Computed values

- Y6PdSi2 (P-62m): r²SCAN CIELAB lightness L* 71, CIELAB a* 0.00, CIELAB b* -3, chroma in the CIE L*a*b* colour space 3
- cubic TiNiPtGa (F$\bar{4}$3m): r²SCAN CIELAB lightness L* 75, CIELAB a* 1, CIELAB b* 1, chroma in the CIE L*a*b* colour space 1
- hexagonal Y$_3$Mg$_2$Pt$_3$ (P6$_3$/mcm): r²SCAN CIELAB lightness L* 80, CIELAB a* -4, CIELAB b* 19, chroma in the CIE L*a*b* colour space 19
- trigonal Y$_2$CuGa$_3$ (P3m1): r²SCAN CIELAB lightness L* 81, CIELAB a* -3, CIELAB b* 8, chroma in the CIE L*a*b* colour space 8
- orthorhombic Ta$_2$GaAl (Cmcm): r²SCAN CIELAB lightness L* 77, CIELAB a* 2, CIELAB b* 2, chroma in the CIE L*a*b* colour space 3
- tetragonal Sr$_2$RuRhSi$_2$ (P$\bar{4}$m2): r²SCAN CIELAB lightness L* 66, CIELAB a* 8, CIELAB b* 2, chroma in the CIE L*a*b* colour space 8
- SrZn2In3 (C2/m): r²SCAN CIELAB lightness L* 86, CIELAB a* 0.00, CIELAB b* 1, chroma in the CIE L*a*b* colour space 1
- tetragonal YRuBN (P4/nmm): r²SCAN CIELAB lightness L* 74, CIELAB a* 4, CIELAB b* 7, chroma in the CIE L*a*b* colour space 8
- orthorhombic RaInP (Pnma): r²SCAN+rVV10 CIELAB lightness L* 70, CIELAB a* -2, CIELAB b* -1, chroma in the CIE L*a*b* colour space 2
- tetragonal Ti$_8$Zn (I4/mmm): r²SCAN CIELAB lightness L* 79, CIELAB a* 0.00, CIELAB b* 4, chroma in the CIE L*a*b* colour space 4
- tetragonal Ag$_2$AuIn (I4/mmm): r²SCAN CIELAB lightness L* 93, CIELAB a* -2, CIELAB b* 0.00, chroma in the CIE L*a*b* colour space 2
- AuZn (I41/amd): r²SCAN CIELAB lightness L* 88, CIELAB a* 0.00, CIELAB b* 6, chroma in the CIE L*a*b* colour space 6
- Ta2NbRh (Fm-3m): r²SCAN CIELAB lightness L* 87, CIELAB a* -3, CIELAB b* 2, chroma in the CIE L*a*b* colour space 3
- tetragonal U$_2$PtC$_2$ (I4/mmm): r²SCAN CIELAB lightness L* 73, CIELAB a* -2, CIELAB b* 1, chroma in the CIE L*a*b* colour space 3
- rhombohedral SrCa$_2$Pd$_7$Pt$_2$ (R$\bar{3}$m): r²SCAN CIELAB lightness L* 81, CIELAB a* 0.00, CIELAB b* 5, chroma in the CIE L*a*b* colour space 5
- tetragonal Hf$_4$CuGa (P4/mcc): r²SCAN CIELAB lightness L* 76, CIELAB a* 1, CIELAB b* 5, chroma in the CIE L*a*b* colour space 5
- monoclinic Ba$_2$Ir$_2$Si$_2$B (C2/m): r²SCAN CIELAB lightness L* 66, CIELAB a* 5, CIELAB b* -2, chroma in the CIE L*a*b* colour space 6
- orthorhombic Ba$_2$InSn$_3$ (Fmmm): r²SCAN CIELAB lightness L* 73, CIELAB a* 2, CIELAB b* 3, chroma in the CIE L*a*b* colour space 4
- cubic La$_6$Al$_2$CO (Fm$\bar{3}$m): r²SCAN CIELAB lightness L* 78, CIELAB a* 5, CIELAB b* 3, chroma in the CIE L*a*b* colour space 6
- tetragonal NbCuSi$_2$ (P4/nmm): r²SCAN CIELAB lightness L* 78, CIELAB a* 0.00, CIELAB b* 2, chroma in the CIE L*a*b* colour space 2
- tetragonal Pd$_5$TlSe (P4/mmm): r²SCAN CIELAB lightness L* 81, CIELAB a* 1, CIELAB b* 3, chroma in the CIE L*a*b* colour space 3
- monoclinic RbPdSe (C2/m): r²SCAN+rVV10 CIELAB lightness L* 55, CIELAB a* 15, CIELAB b* 19, chroma in the CIE L*a*b* colour space 24
- cubic NaPdH$_3$ (Pm$\bar{3}$m): r²SCAN CIELAB lightness L* 87, CIELAB a* -6, CIELAB b* -5, chroma in the CIE L*a*b* colour space 8
- tetragonal TiVCrMn (P4mm): r²SCAN CIELAB lightness L* 74, CIELAB a* 1, CIELAB b* -4, chroma in the CIE L*a*b* colour space 4
- tetragonal V$_2$Co$_9$Zn (P4/mmm): r²SCAN CIELAB lightness L* 85, CIELAB a* 1, CIELAB b* 3, chroma in the CIE L*a*b* colour space 3
- PdPt7Si2 (I4/mmm): r²SCAN CIELAB lightness L* 80, CIELAB a* 3, CIELAB b* 4, chroma in the CIE L*a*b* colour space 5
- orthorhombic Li$_5$Ca$_7$Sn$_{11}$ (Cmcm): r²SCAN CIELAB lightness L* 74, CIELAB a* -3, CIELAB b* 0.00, chroma in the CIE L*a*b* colour space 3
- CuAu2Zn (P4/mmm): r²SCAN CIELAB lightness L* 89, CIELAB a* 6, CIELAB b* 21, chroma in the CIE L*a*b* colour space 22
- monoclinic ScWB$_2$ (P2/c): r²SCAN CIELAB lightness L* 75, CIELAB a* 1, CIELAB b* -1, chroma in the CIE L*a*b* colour space 2
- monoclinic TiCrB (C2/m): r²SCAN CIELAB lightness L* 78, CIELAB a* 1, CIELAB b* 0.00, chroma in the CIE L*a*b* colour space 1
- TaCoRu2 (P4/mmm): r²SCAN CIELAB lightness L* 82, CIELAB a* 0.00, CIELAB b* -1, chroma in the CIE L*a*b* colour space 1
- orthorhombic MgHf$_2$In$_5$ (Pbam): r²SCAN CIELAB lightness L* 81, CIELAB a* -3, CIELAB b* 1, chroma in the CIE L*a*b* colour space 3